DFT results

r²SCAN+rVV10 predicts that a shorted capacitor of polar (Pca21) ZrO2 (001) between Zr-ended ZrB2(0001) electrodes (8 cation planes thick, AlB2-type ZrB2 strained to fit the film, abrupt single-domain model, polarization counted from cubic fluorite) (remark: not checked against measurements) has a lower principal strain of the electrode to fit the film (positive if tensile) of -4.1 % and a higher principal strain of the electrode to fit the film (positive if tensile) of -3.9 %.
r²SCAN+rVV10 predicts that a wurtzite Al0.86B0.14N(0001) film sandwiched between Si-terminated CoSi2(111) electrodes under short-circuit conditions (8 cation planes, ordered alloy with zigzag chains of the minority cation, fluorite-type CoSi2 strained to the film, abrupt single-domain model) (remark: not checked against measurements) has a lower principal strain of the electrode to fit the film (positive if tensile) of 6.8 % and a higher principal strain of the electrode to fit the film (positive if tensile) of 7.1 %.
r²SCAN+rVV10 gives a metal-ferroelectric-metal stack of (001)-oriented P4mm PbZr0.5Ti0.5O3 and V(001) electrodes at zero bias (17 cation planes thick, ending in (Zr,Ti)O2, ordered alloy, bcc V strained to fit the film, abrupt single-domain model) (remark: not checked against measurements) a lower principal strain of the electrode to fit the film (positive if tensile) of -5.3 % and a higher principal strain of the electrode to fit the film (positive if tensile) of -5.3 %.
r²SCAN+rVV10 predicts that a short-circuited metal-insulator-metal stack (metal: Ta(110), insulator: wurtzite Zn0.67Mg0.33O(0001)) (8 layers of cations, ordered alloy, minority-cation zigzag chains, bcc Ta electrode at the film's in-plane lattice constant, monodomain) (remark: not checked against measurements) has a lower principal strain of the electrode to fit the film (positive if tensile) of 2.1 % and a higher principal strain of the electrode to fit the film (positive if tensile) of 4.3 %.
r²SCAN+rVV10 gives the short-circuited Co/wz-Al0.75Y0.25N/Co heterostructure with all layers (0001)-oriented (8 cation layers thick, ordered alloy with zigzag minority-cation chains, hcp Co strained to match the film, single domain, abrupt interfaces) (remark: not checked against measurements) a lower principal strain of the electrode to fit the film (positive if tensile) of -1.4 % and a higher principal strain of the electrode to fit the film (positive if tensile) of 2.5 %.